DFT results

We ran EV93 on Sr2BiSbO6 in R-3 (at 2 GPa) and found that its ⟨ε∞⟩ is 4.688, its directionally averaged long-wavelength refractive index is 2.165 and its Δn (ne − no) is -0.090. When Li4CuNBrCl in Imm2 is calculated with r2SCAN+D4, the ⟨ε∞⟩ is 4.069 and the directionally averaged long-wavelength refractive index is 2.017.